| Crystal | Space group | System | Functional | Work function [eV] |
|---|---|---|---|---|
| La1 Mg3 Pd2 | P6/mmm | (112̄1) surface plane | DFT (r2SCAN) | 3.33 |